Calculated properties

DFT (r2SCAN) gives PtPdMn [P4/mmm, tetragonal] a cell volume per atom of 14.8 Å3/atom.
DFT (r2SCAN) predicts that ZnCoVTi2Si [P4/nmm, tetragonal] (remark: the magnetic order is undecided) has a net spin moment of 0.00 μB per atom.
DFT (r2SCAN) predicts that the Ir4ZrBi3O14(11-20) surface [R-3m, rhombohedral] has a work function Φ of 4.56 eV.
DFT (r2SCAN) predicts that NbCo2SrN3 [P4/nmm, tetragonal] (remark: the magnetic order is undecided) has a largest atomic magnetic moment of 1.33 μB, a magnetization of 0.31 T, a spin polarization ratio at the Fermi energy (absolute value) of 59 % and a ferromagnetic stabilization energy relative to the lowest competing magnetic order of 3 meV per magnetic atom.
r2SCAN+DMFT at 600 K with a fixed double counting, paramagnetic gives Tl2Pd6H [P4/mmm, tetragonal] a paramagnetic DMFT band gap of 0.0 eV, a DMFT mass enhancement 1/Z of 1.03, a Sommerfeld parameter γ per f.u. in dynamical mean-field theory (DMFT) of 5.3 mJ/(mol K²), a largest instantaneous local magnetic moment along one axis from DMFT of 0.66 μB and a largest long-time local moment (z component, paramagnetic DMFT) of 0.02 μB.
DFT (r2SCAN) gives Sn2BaO5 [C2/c, monoclinic] a mass density of 6.05 g/cm3, a formation energy with respect to competing phases of 116 meV per atom and a cohesive energy of 4.97 eV/atom.
r2SCAN+rVV10 predicts that In2GeTe4 [P-3, trigonal] has a formation energy of -0.31 eV/atom.
r2SCAN+rVV10 gives CdGdRbSe3 [Cmcm, orthorhombic] a net spin moment of 0.00 μB per atom.
DFT (r2SCAN) gives Ta5Te [P4/mmm] (no spin) a formation energy of 0.04 eV/atom.
r2SCAN+rVV10 gives Y2GeTe4 [Cm, monoclinic] a calculated smallest direct gap of 0.91 eV.
r2SCAN+rVV10 predicts that ZrMgAs2Se6 [Pc, monoclinic] has a cell volume per atom of 24.1 Å3/atom.
r2SCAN+U predicts that V2HfAl2Fe2MgO12 [P1, triclinic] has a largest atomic magnetic moment of 3.85 μB, a magnetization of 0.35 T and a ferromagnetic stabilization energy relative to the lowest competing magnetic order of -62 meV per magnetic atom.